Computed values

Zn3WN4 (Pmn21) by an optimally tuned hybrid (PBE-based) -> SR exact-exchange weight from optimal tuning 17.2 %, quadratic spread of the Wannier function used to tune the functional 1.67 Å²
rutile SnO₂ by an optimally tuned hybrid (PBE-based) -> SR exact-exchange weight from optimal tuning 25.3 %, quadratic spread of the Wannier function used to tune the functional 0.88 Å²
CsScTe₂ (I4/mcm, no. 140) by an optimally tuned hybrid (PBE-based) -> SR exact-exchange weight from optimal tuning 39.1 %, quadratic spread of the Wannier function used to tune the functional 3.48 Å²
BaSrCaH4Cl2 (P4/nmm) by an optimally tuned hybrid (PBE-based) -> SR exact-exchange weight from optimal tuning 39.4 %, quadratic spread of the Wannier function used to tune the functional 2.46 Å²